Simulation summary

compound, symmetry, system, functional, remark, result
monoclinic (P21/c) Hf0.25Zr0.75O2 with Si on 6.25% of the cation sites, -, "stress-free, one quasi-random Zr23Hf7Si2O64 cell", r2SCAN+rVV10, not checked against measurements; a more distorted form of the stress-free polar phase is lower, total energy relative to the ferroelectric orthorhombic phase (Pca21) -33.0 meV per formula unit
amorphous 4:2:3 indium-gallium-zinc oxide, -, "O atom (bonded to 3 In; 2.53 Å from the defect) at an O vacancy holding two H (charge 0; as two H on metals; the missing O was bonded to 1 In, 1 Ga and 2 Zn; nearest metals Ga at 1.6 Å, Zn at 1.9 Å, In at 2.5 Å, Zn at 2.7 Å and Zn at 3.4 Å)", r²SCAN, "such values missed their lab check; a learned potential made the glass; the sign means little, as η is near 1", C_Q (e²qQ/h) of ¹⁷O -4.14 MHz; electric-field-gradient (EFG) asymmetry η 0.98
rutile GeO₂, -, "complex formed by a vacant germanium site and antimony at the germanium position, charge -2, spin 1/2, about C1 symmetry, nucleus: Ge with 6 O at 1.85 to 1.91 Å, 1.91 Å from the atom with the most spin", PBEsol on HSE06 geometries, -, nuclear quadrupole coupling constant CQ of ⁷³Ge 10.6 MHz; spin-up minus spin-down electron count in the atom's Voronoi cell -0.006 electrons
HI* → H* + I* on CO-precovered Rh(111) (9.9 CO/nm²), -, slab area 1.01 × 10⁻¹⁴ cm² per cell, r2SCAN+rVV10//rev-vdW-DF2, the same calculation in rev-vdW-DF2 missed its lab check on clean surfaces' barriers; any barrier to entering the layer is left out; the slab's lower magnetic state isn't used, ETS relative to the gas-phase reactant -0.19 eV
one F atom on free-standing monolayer h-BN with a 21.8° tilt grain boundary of pentagons and heptagons containing B–B bonds, -, "incident from the upper side and resting where it lands, relaxed defect with inequivalent faces", rev-vdW-DF2 on r2SCAN+rVV10 geometries, -, total spin magnetic moment 1 μB
neutral Si–Ge bond hydrolysis in Si(GeH₃)(OH)F–GeH₃ (SiGe cluster model) in water, -, "associative pathway in pure water, 3 extra explicit H2O", ωB97M-V/SMD//B3LYP-D4, this method missed its lab check; ωB97M-V's barriers for Ge and SiGe are far above those from measured etch rates, "free energy of activation ΔG_act (25 °C, max. rise from reactants or any prior minimum) 69.5 kJ mol⁻¹; lg(k/s⁻¹) per bond from Eyring theory in pure H2O at 25 °C 0.6"
"tetragonal P42/nmc HfO₂ with Sr and Ta substituting 3.12% and 6.25% of the cations, respectively", -, "cell and ions relaxed to zero stress, single Hf₂₉Ta₂SrO₆₄ SQS cell", HSE06 on r2SCAN+rVV10 geometries, "not checked against measurements; the tetragonal cell is distorted, and is tetragonal only on average", "highest occupied level relative to that of the polar Pca2_1 phase, aligned at the anions -0.08 eV; conduction-band offset relative to the polar Pca21 phase (anion-aligned) 0.07 eV"
the transition state of the gas-phase abstraction YCl3 + CH3 → YCl2 + CH3Cl, -, doublet path, ωB97X-D3(BJ), -, length of the breaking Y–Cl bond 2.55 angstrom; Mayer bond order (MBO) of the Y–Cl bond being broken 0.76; r(C–Cl) for the bond being formed 1.95 angstrom; C–Cl Mayer bond order (forming bond) 0.65
amorphous 3:1:2 indium-gallium-zinc oxide, -, "O atom (bonded to 2 In, 1 Ga and 1 Zn; 3.72 Å from the defect) at interstitial H (charge +1; as a hydroxyl; nearest metals Zn at 2.4 Å, In at 2.5 Å, Zn at 2.7 Å, In at 2.8 Å and Ga at 2.8 Å)", r²SCAN, "not checked against measurements; a learned potential made the glass; without the cell's charged background, about 0.2 eV higher per unit of positive charge; with the core hole its sign may differ", "O 1s binding energy shift in the initial-state approximation, relative to the O mean in the pristine film 0.27 eV; ΔEB(O 1s, initial state) with respect to the same site in the defect-free cell 0.08 eV"
decomposition of chemisorbed OH into hydrogen and oxygen adatoms on Ru(101̄5) pre-covered with 8.9 oxygen atoms per nm², -, slab area 1.35 × 10⁻¹⁴ cm² per cell, harmonic transition-state theory on optB88-vdW//rev-vdW-DF2, "the same calculation in rev-vdW-DF2 missed its lab check on clean surfaces' barriers; the layer rearranges into a higher form than its reference, and a lower one may exist; the barrier may be too high, as the path starts above the reactants' lowest state; the search may have missed a lower arrangement of the layer", "log10 kb (s⁻¹ per site, unit coverages) at 300 °C 7.9"
"conversion of 5 MoOCl₄ and 8 SiH₄ gas molecules into one formula unit of solid Mo₅Si₃ plus 5 SiCl₄, 11 H₂ and 5 H₂O in the gas phase", -, -, optB88-vdW//rev-vdW-DF2, "this method missed its lab check, putting depositions too far uphill", reaction energy without zero-point or thermal corrections -13.51 eV; ΔG at 200 °C with each gas at 1 bar -16.91 eV; ΔG at 300 °C with each gas at 1 bar -17.70 eV; ΔG at 400 °C with each gas at 1 bar -18.51 eV
SiH₃Cl(ads) → SiH₃(ads) + Cl(ads) on acac-precovered (1.9 nm⁻²) Ni/Si-terminated NiSi(111), -, "1.54 nm² cell, acac: acetylacetonate", r2SCAN+rVV10//rev-vdW-DF2, not checked against measurements, reaction energy with each species adsorbed separately -1.28 eV
"As dangling bond (backed by one Al, one Ga and one In) with added Br near the interface of Al₂O₃ on As-terminated In₀.₅Ga₀.₅As(001)", -, "in In₀.₅Ga₀.₅As, 0.8 Å from the lower As-terminated In₀.₅Ga₀.₅As(001)/Al₂O₃ interface (no. 2)", r²SCAN, one site in one model; shallow levels aren't counted; a lower structure may be missing; the passivant doesn't stay bonded at the defect; includes a wider rearrangement of the stack; the defect moves or rebonds away from this site, "q (E_VBM ≤ EF ≤ E_CBM, In₀.₅Ga₀.₅As) -2 e"
"InGaZnO₄ (amorphous, low density, 5.53 g/cm³)", -, "O atom (bonded to 1 In, 1 Ga and 2 Zn; 3.37 Å from the defect) at two interstitial H from a split H2 (charge 0; as one H on metal and a hydroxyl; the metals nearest to either H are Zn at 1.6 Å, Ga at 2.4 Å, Zn at 2.5 Å, Ga at 2.6 Å and Zn at 2.7 Å)", HSE06 on r2SCAN geometries, such values missed their lab check; a learned potential made the glass, C_Q (e²qQ/h) of ¹⁷O 4.14 MHz
clean (110) surface of molybdenum, -, "surface Mo atom (bonded to 10 Mo, and to 2 O of the adsorbate; 0.2 Å above the adsorbate-free surface's top heavy atom) beside intact adsorbed Ru(acac)3, areal coverage of 0.65 per square nanometer", r2SCAN+rVV10, "partly dissociated, with a bond stretched by over 18%; at best metastable, as a reacted form is lower", shortest Mo–Mo bond length 2.66 angstrom; longest Mo–Mo bond length 3.37 angstrom; shortest Mo–O bond length to the adsorbate 2.23 angstrom; longest Mo–O bond length to the adsorbate 2.58 angstrom
bare monoclinic HfO2(001), -, "etch step *HfBr2 + HBr(g) → *HfBr2-Br + H (on 1 O), where Br is shared with Hf (HBr splitting its H-Br bond; once the site has reacted with 2 HBr), 1.06 nm² cell", HSE06-D3(BJ)//r2SCAN+rVV10, "not checked against measurements; the surface is metastable, as it has a lower form", E_ads of the reactant prior to reaction (more negative = stronger binding) -0.39 eV
wurtzite AlN, P6₃mc, "complex formed by germanium at the aluminum position and beryllium at the aluminum position, lowest formation energy configuration for each q", r²SCAN, the pair may not be bound; its two charges lie on unlike sites or axes; not checked against measurements, transition level (0/-2) above Ev 4.61 eV; pressure coefficient of the (0/-2) charge transition level with respect to the valence band edge 29 meV/GPa; pressure coefficient of the depth of the (0/-2) charge transition level below the conduction band edge 13 meV/GPa
O interstitial near the amorphous Al₂O₃/amorphous InGa₃Zn₂O₈ interface, -, "2.2 Å into the amorphous InGa3Zn2O8 from interface 1, bonded to 1 Al + 1 In + 1 Zn at charge +2, bonded to 2 Al + 1 Ga + 1 Zn at charge -2, Fermi level at the VBM of amorphous InGa3Zn2O8, against O2 molecules", HSE, one site in one model; the defect moves or rebonds away from this site; its depth differs with its charge; not checked against measurements, E_form(q = -2) 4.79 eV
amorphous 1:2:1 indium-gallium-zinc oxide, -, "Zn atom (bonded to 4 O; 3.45 Å from the defect) at an O vacancy (charge 0; the missing O was bonded to 2 Ga and 1 Zn; nearest metals Ga at 1.6 Å, Ga at 1.9 Å, Zn at 2.6 Å, Ga at 3.0 Å and Ga at 3.1 Å)", HSE06 on r2SCAN geometries, such values missed their lab check; a learned potential made the glass, QCC C_Q for Zn-67 -39.0 MHz
bare GaN(101̄0) surface, -, "surface Ga atom (bonded to 3 N, and to I of the adsorbate; 0.1 Å below the adsorbate-free surface's top heavy atom) beside reacted SiH2I2 (split into H2ISi (on Ga and N) and I (on Ga)), areal coverage of 1.01 per square nanometer", HSE06 ΔSCF on r2SCAN+rVV10 geometries, "its lab check passed, but had no case like this; other products may be lower", Ga 2p3/2 binding energy shift relative to the substrate peak 0.30 eV
fluorinated m-ZrO₂(001) with 7.5 bridging F/nm², -, "C atom (in C3H9Si; bonded to 3 H and Si; C-Si 1.86 Å; one of 2 alike) of reacted SiMe3Cl (split into C3H9Si (on O) and Cl (on Zr)), areal coverage of 0.93 per square nanometer", r2SCAN+rVV10, other products may be lower, C-H bond distance 1.09 angstrom; height z (z = 0 at the top heavy atom of the adsorbate-free surface) 2.5 angstrom
2×1-reconstructed Si(100) slab with both atoms of every dimer singly H-terminated, -, "V atom (in Cl2OV; bonded to O and 2 Cl, and to Si of the surface) of the adsorbed product of the step Si-H* + VOCl3 → Si-VOCl2* + HCl, areal coverage of 0.85 per square nanometer", r2SCAN on r2SCAN+rVV10 geometries, "the product may have lower forms; less sure, as electrons probably drifted into a level that the hole pulls down", "V Bader charge (core-hole state, incl. hole charge) 1.32 e; ΔN_Bader of the adsorbate (core-hole state minus ground state, overestimates charge transfer) 0.88"
bilayer of PtSSe (Se-Pt-S from the bottom) on H-MoTe2 sliding from AbA BcA to AbA CaB stacking, -, "site letters run upward, cations lowercase and anions uppercase, layers constrained to equal in-plane lattice constants", LDA, not checked against measurements, "a 3.526 angstrom; change in the vacuum-to-vacuum electric potential difference, top minus bottom 201.4 mV; switchable 2D polarization (half the absolute change in out-of-plane dipole moment per unit area) 0.892 pC/m; sliding barrier (out of AbA BcA stacking) 29.04 meV per unit cell; sliding barrier per area (out of AbA BcA stacking) 2.697 meV/Å²; barrier to interlayer sliding (initial stacking AbA CaB) 24.77 meV per unit cell"
Rh substituting for one Ti atom in the outermost layer of the Si/Ti-terminated C54-TiSi₂(131) surface, -, lattice parameters a < b < c, BEEF-vdW on rescaled rev-vdW-DF2 geometries, the same calculation in rev-vdW-DF2 missed its lab check on pure metals, Rh_Ti defect formation energy with chemical potentials from solid Rh and solid Ti -0.95 eV; ΔE_seg (this site minus the equivalent site at 4.6 Å depth) -1.27 eV